Computed values

clean MgO(100), ligand transfer O* + MoF6 → O-MoF5* + F*, which hands F to a top Mg atom (originally bonded to 5 O), 1.41 nm² cell / RPBE//r2SCAN+rVV10 (remark: not checked against measurements; includes a rearrangement of the surface; its electronic state is in doubt; the path was followed in a higher electronic state) / reaction energy (from the separated reactants to the product) 0.20 eV
LaAlO3 glass, reaction La-O + HBr → La-Br + H-O of one molecule with one La-O bond, at one 2.79 Å bond picked for a low transition state, with the attacked La bonded to 6 O, and the leaving O to 4 La at angles of 87°, 127° and 130° to the bond / r2SCAN on r2SCAN+rVV10 geometries (remark: the same calculation in r2SCAN+rVV10 missed its lab check on reaction energies; a learned potential made the glass; other bonds change too; the search is unsure in glasses with a metal; the molecule falls apart with no barrier; the attacked bond doesn't fully break) / reaction energy (from the free gas and the empty glass, negative if favourable) -0.62 eV
Cl atom transfer from adsorbed SiClCH3 to the Si-terminated Mo5Si3(110) surface, leaving SiCH3* / RPBE//rev-vdW-DF2 (remark: not checked against measurements) / reaction energy (each species adsorbed separately) -0.27 eV
H atom transfer from adsorbed CH3C(CH3)NC(CH3)NCH(CH2)CH2 to the Al-terminated NiAl(100) surface, leaving CH3C(CH2)NC(CH3)NCH(CH2)CH2* / r2SCAN+rVV10//rev-vdW-DF2 (remark: not checked against measurements) / reaction energy (each species adsorbed separately) -0.33 eV
CH2NCH2* → CH2NCH* + H* on Pt(111) / rev-vdW-DF2 (remark: not checked against measurements) / reaction energy (each species adsorbed separately) -0.06 eV
N2H4* dissociation to 2 NH2* on Rh(211) with 1.7 ethylcyclopentadienyl (EtCp) per nm², 1.78 nm² cell / RPBE//rev-vdW-DF2 (remark: not checked against measurements) / reaction energy (each species adsorbed separately) -2.27 eV
boron-doped amorphous silica (4 B per 15 Si, Si30B8O72 supercell), reaction B-O + H2 → B-H + H-O of one molecule with one B-O bond, at one 1.36 Å bond picked as typical, with the attacked B bonded to 3 O, and the leaving O to 1 B and 1 Si at an angle of 149° to the bond / r2SCAN on r2SCAN+rVV10 geometries (remark: the same calculation in r2SCAN+rVV10 missed its lab check on reaction energies; the glass is a bond-switching model) / reaction energy (from the free gas and the empty glass, negative if favourable) 1.07 eV
reaction Hf(NH2)CpCl3* → HfCpCl3* + NH2* on Hf/N-terminated HfN(100) / RPBE//rev-vdW-DF2 (remark: this method puts whole depositions too far uphill) / reaction energy (each species adsorbed separately) 0.48 eV
Re(0001) + 8.6 F nm⁻² (terrace), etch step *ReF4 + *F → ReF5(g) (the Re is an adatom, and takes F from the terrace), 1.05 nm² cell / r2SCAN+rVV10 (remark: not checked against measurements; the reference surface relaxed to a lower form; the surface rearranged as it relaxed) / reaction energy (to the adsorbed products, before desorption) 0.08 eV
HfSiO4 glass, reaction Si-O + HBr → Si-Br + H-O of one molecule with one Si-O bond, lowest found in a search over such bonds / rev-vdW-DF2 on r2SCAN+rVV10 geometries (remark: the same calculation in r2SCAN+rVV10 missed its lab check on reaction energies; a learned potential made the glass; the search is unsure in glasses with a metal; the attacked bond doesn't fully break) / reaction energy (from the free gas and the empty glass, negative if favourable) -0.31 eV
Ge(111), with one H on each top Ge atom, etch step (*Ge)3GeH + I(g) → (*Ge)3Ge• + HI(g) (I• taking H), 1.25 nm² cell / HSE06-D3(BJ)//r2SCAN+rVV10 (remark: not checked against measurements; without the halogen atom's spin-orbit coupling) / reaction energy (from the separated reactants to the separated products) -0.25 eV
(010)-oriented β-Ga2O3 with a hydroxylated surface, 5.8 terminal and 5.8 bridge-bonded OH per nm², reaction O-H* + GaMe2(OiPr) → O-GaMe(OiPr)* + CH4 (first ligand exchange), 1.37 nm² cell / HSE06-D3(BJ)//r2SCAN+rVV10 (remark: not checked against measurements; a surface atom is also pulled from its site; other bonds change too) / reaction energy (from the separated reactants to the separated products) -2.40 eV / desorption energy of the gaseous product 0.14 eV
surface step N2H4* + Cl* → NH2NH* + HCl* on an Mo(321) slab carrying 7.2 preadsorbed Cl atoms per nm², 1.11 nm² cell / r2SCAN+rVV10//rev-vdW-DF2 (remark: not checked against measurements) / reaction energy (each species adsorbed separately) 1.66 eV
otherwise clean GaN(10-10) surface, reaction OH* + H* → O* + H2(g) (elimination from an adsorbed fragment; the group's H leaves with the other site's H, and its O atom bonds to that site) at two bonded surface atoms (Ga-OH and N-H), 1.32 nm² cell / rev-vdW-DF2//r2SCAN+rVV10 (remark: not checked against measurements) / reaction energy (to the separated products) 4.24 eV / reaction energy (to the adsorbed products, before desorption) 4.09 eV / desorption energy of the gaseous product 0.15 eV
reaction Ti(N(CH3)2)2Cl2* + H* → Ti(N(CH3)2)Cl2* + HN(CH3)2* on Si/Ti-terminated Ti5Si3(0001) / optB88-vdW//rev-vdW-DF2 (remark: this method puts whole depositions too far uphill; the program warned about an electronic state) / reaction energy (each species adsorbed separately) 0.71 eV
the reaction SiH2Cl2* → SiH2Cl* + Cl* on Co/Si-terminated CoSi(100) precovered with 1.9 (Cp) per nm², 1.56 nm² cell / optB88-vdW//rev-vdW-DF2 (remark: not checked against measurements) / reaction energy (each species adsorbed separately) -0.03 eV
Ir(cyclo-C(CH2)CHCHCHCH)* → Ir* + cyclo-C(CH2)CHCHCHCH* on Ir(100) / r2SCAN+rVV10//rev-vdW-DF2 (remark: this method puts whole depositions too far uphill; an adsorbate's ring lies on the surface, and has nearly left its metal) / reaction energy (each species adsorbed separately) 0.04 eV
SiCl2CH2CHCH2(a) → SiClCH2CHCH2(a) + Cl(a) on CoSi2(110)-Co/Si / rev-vdW-DF2 (remark: not checked against measurements; the surface itself rearranges) / reaction energy (each species adsorbed separately) 0.09 eV
a-Si2N2O with coverages of 1.7 nm⁻² for NH2, 3.4 nm⁻² for OH and 3.4 nm⁻² for NH, etch step (*O)Si(OH)3 + H2O(g) → *OH + Si(OH)4(g) (H2O breaking the last Si-O back bond, with a neighbouring group of the surface as the proton's relay; once the site has reacted with 2 H2O), at the Si that starts bonded to O at 1.62, O at 1.62, O at 1.63 and O at 1.63 Å, whose 1.62 Å bond breaks, 1.18 nm² cell / r2SCAN+rVV10 (remark: not checked against measurements; its edge-sharing tetrahedra may be unusually reactive; one patch of a glass that a learned potential made; one site of one small amorphous model; the surface is metastable, as it has a lower form) / reaction energy (from the separated reactants to the separated products) 1.00 eV / reaction energy (from the separated reactants to the adsorbed products, before desorption) -0.23 eV / desorption energy of the gaseous product 1.23 eV
(0001) face of beta-Si3N4 carrying 6.0 NH2 and 6.0 NH groups per square nanometer, etch step (*N)2(*NH)SnF + HCl(g) → (*N)2SnClF···*NH2 (HCl adding across the Sn-N back bond (to *NH); Sn in place of the reacting Si atom), 1.50 nm² cell / rev-vdW-DF2//r2SCAN+rVV10 (remark: not checked against measurements) / reaction energy (from the separated reactants to the product) -1.22 eV
decomposition of SiH2I2* to SiH2I* + I* over silicon-terminated tetragonal WSi2(112) with preadsorbed oxygen (12.9 atoms/nm²), 1.24 nm² cell / optB88-vdW//rev-vdW-DF2 (remark: not checked against measurements; the surface itself rearranges; it may split as it lands; may include a further rebuilding of the surface) / reaction energy (each species adsorbed separately) -0.23 eV
H atom transfer from adsorbed N(CH3)2 to the Al-terminated Ni2Al3(10-11) surface, leaving CH3NCH2* / RPBE//rev-vdW-DF2 (remark: not checked against measurements) / reaction energy (each species adsorbed separately) -0.09 eV
Al(C2H5)2Cl* dissociating to Al(C2H5)2* + Cl* on Al/Cu-terminated θ-CuAl2(101) / rev-vdW-DF2 (remark: this method puts whole depositions too far uphill) / reaction energy (each species adsorbed separately) 0.17 eV
the reaction Al(C2H5)* → Al* + C2H5* on Al-terminated D023-ZrAl3(110) / rev-vdW-DF2 (remark: this method puts whole depositions too far uphill) / reaction energy (each species adsorbed separately) 0.11 eV